DFT results

HSE06 hybrid DFT gives a nearest-neighbor F_O–F_O pair in MgO (magnesium monoxide) (space group Fm-3m) (remark: shallow levels aren't counted) a highest stable charge of 2 e and a lowest stable charge of 0 e.

r2SCAN+U predicts that a neutral V_As center in CoAs2O6 (space group P-31m) (As-rich) has a change of net moment of 1 μB.

r2SCAN with HSE06 band edges predicts that a C_O center in BaSi(PO4)2 (space group C2/m) (site 8j at 0.02 0.25 0.33) (remark: further charges may be stable) has a transition level above valence band (+2/0) of 2.63 eV, a transition level below conduction band (+2/0) of 4.76 eV, a transition level above valence band (0/-1) of 3.90 eV, a transition level below conduction band (0/-1) of 3.50 eV, a transition level above valence band (-1/-2) of 5.46 eV and a transition level below conduction band (-1/-2) of 1.94 eV.

r2SCAN meta-GGA predicts that the (001) surface of LaRh2B2C (space group I4/mmm) (B termination above 2 Rh) has a work function of 5.54 eV.

r2SCAN+rVV10 gives the (110) surface of PbTe3 (space group P4/nmm) (PbTe3 termination above PbTe3) a work function of 4.55 eV.

r2SCAN meta-GGA predicts that Sc5AsSe4 (space group Immm) has a formation energy of -1.79 eV per atom.

r2SCAN with HSE06 band edges predicts that an Al_Ge center in chalcopyrite zinc germanium diphosphide (in the growth that favours it most) has a formation energy with Fermi level at valence band top (charge +1) of 1.42 eV, a formation energy with Fermi level at valence band top (charge 0) of 0.79 eV and a formation energy with Fermi level at valence band top (charge -1) of 0.82 eV.

r2SCAN with HSE06 band edges gives Y on Sr's site in SrAu2O4 (space group I41/a) (remark: further charges may be stable) a unpaired electrons (charge +1) of 0.00 and a unpaired electrons (charge 0) of 1.

r2SCAN meta-GGA gives the Ba–Cu antisite pair in Ba2Cu2O3 (space group C2/m) (charge: 0) (remark: ends as another defect, in which an exchanged atom lies far from the site that it was given) an energy to exchange two nearby atoms of 1.79 eV.

r2SCAN+rVV10 predicts that InSbSe (space group Cm) has an exfoliation energy of 15.7 meV/Å², an exfoliation energy of 72 meV/atom, a layer step in vacuum level of 0.51 eV and a layer thickness between outermost nuclei of 4.23 Å.

r2SCAN with HSE06 band edges gives C on O's site in Hf2ON2 (space group P1) (site 1a at 0.24 0.78 0.74) (remark: further charges may be stable) a zero phonon line (electron capture at charge -1) of 1.93 eV, a relaxation energy (electron capture at charge -1) of 0.72 eV, a mean phonon energy (electron capture at charge -1) of 54 meV, a lower bound on the Huang Rhys factor (electron capture at charge -1) of 13.2, a classical barrier to nonradiative capture (electron capture at charge -1) of 0.51 eV and an emission peak if radiative (electron capture at charge -1) of 1.21 eV.

r2SCAN meta-GGA gives the (101) surface of MgRh3 (space group Imm2) (MgRh termination above 2 Rh) a work function of 4.14 eV.

HSE06 hybrid DFT gives a H_i center in Ag2MgGeO4 (space group I-4) a transition level above valence band (+1/0) of 1.93 eV and a transition level below conduction band (+1/0) of 0.05 eV.

r2SCAN meta-GGA gives the (001) surface of Sr3Pd3Zn (space group Cmcm) (ending in half a plane of Zn over Pd) a work function of 3.11 eV.

r2SCAN with HSE06 band edges predicts that interstitial Ho in Li3HoSb2 (space group P-3m1) (in the growth that favours it most) has a formation energy with Fermi level at valence band top (charge +3) of 1.52 eV, a formation energy with Fermi level at valence band top (charge +2) of 1.60 eV, a formation energy with Fermi level at valence band top (charge +1) of 1.71 eV and a formation energy with Fermi level at valence band top (charge 0) of 1.84 eV.

HSE06 hybrid DFT gives Mn on Tm's site in LaTmO3 (space group Pnma) (remark: further charges may be stable; 4f levels left out) a transition level above valence band (+1/0) of 2.05 eV, a transition level below conduction band (+1/0) of 4.40 eV, a transition level above valence band (0/-1) of 2.71 eV, a transition level below conduction band (0/-1) of 3.74 eV, a transition level above valence band (-1/-2) of 6.42 eV and a transition level below conduction band (-1/-2) of 0.03 eV.

r2SCAN meta-GGA predicts that the (10-10) surface of SrNi3Ge2 (space group P63/mmc) (ending in SrNi over NiGe and, on the other side, ending in NiGe over NiGe) has a mean surface energy of 1.57 J/m² and a mean tensile surface stress averaged over directions of 0.3 N/m.

DD-RSH-CAM predicts that an Al_Mg center in Mg3CdTe4 (space group P-4m2) (site 2f at 0.5 0.5 0.25) has a transition level above valence band (+1/-1) of 2.88 eV and a transition level below conduction band (+1/-1) of 0.51 eV.

r2SCAN meta-GGA gives Sb hopping between interstitial positions in SiGe (space group F-43m) (ordered zinc-blende, q=+1) (remark: In r2SCAN a form with the displaced host atom further from the guest, or the host further rearranged, lies up to 0.2 eV below the lowest compact form; In r2SCAN the search met a form with two or more host atoms on other elements' sites, 1.3 eV under the path's top) a migration barrier (in all three dimensions) of 0.99 eV.

r2SCAN+U gives the (01-12) surface of CuCrO2 (copper(I) chromite) (space group R-3m) (O termination above CuCr, from the bulk band edges) an electron affinity of 2.92 eV.

r2SCAN+U predicts that the (110) surface of K3FeO3 (space group C2/m) (O termination above K) has an outer atoms move out from slab middle (O) of -0.25 Å.

r2SCAN with HSE06 band edges gives Sb on As's site in Al8SbAs7 (space group F-43m) (site 4b at 0.5 0.5 0.5, in the growth that favours it most) a formation energy with Fermi level in mid gap of 0.16 eV.

HSE06 hybrid DFT predicts that a V_La center in La2Si2O7 (lanthanum pyrosilicate) (space group P1) (site 1a at 0.06 0.53 0.48) has a transition level above valence band (+1/0) of 1.06 eV and a transition level below conduction band (+1/0) of 5.10 eV.

HSE06 hybrid DFT predicts that the (10-12) surface of Sr3MnSn2O9 (space group P-3m1) (ending in half a plane of O over Sr3MnSn2O3, from the bulk band edges) has an ionization energy of 7.48 eV.

HSE06 hybrid DFT predicts that the (100) surface of SrCaTi2O6 (space group Pmc21) (CaO termination above O, from the bulk band edges) has an ionization energy of 5.13 eV.

r2SCAN meta-GGA predicts that the (10-10) surface of YPdIn (space group P-62m) (half a plane of YPdIn termination above In) has a surface energy of 1.32 J/m².

r2SCAN meta-GGA gives Schottky disorder (per vacancy pair) in LiCl (lithium chloride) (rock-salt) a formation energy (far apart and fully charged) of 1.45 eV.

r2SCAN+rVV10 gives TlSnBr2F (space group P21/m) a layer electron affinity of 2.86 eV, a layer thickness between outermost nuclei of 6.08 Å, a layer spacing in the crystal of 7.91 Å and a shortest contact between layers of 3.68 Å.

r2SCAN meta-GGA predicts that the (131) surface of ErNiSi3 (space group Cmmm) (NiSi3 termination above 2 Er) has a surface energy of 1.44 J/m².

r2SCAN+U predicts that the (021) surface of Cu2NiO4 (space group C2/c) (half a plane of O termination above half a plane of Cu, half a plane of O and O) has an outer atoms move out from slab middle (O) of -0.08 Å.

r2SCAN meta-GGA predicts that the (010) surface of La2MgIrO6 (space group P21/c) (ending in 2 O over La) has a moment within spheres of topmost atoms (Ir) of 0.43 μB.

HSE06 hybrid DFT gives Sr3Cu2O4Br2 (space group I4/mmm) a calculated layer band gap of 2.46 eV.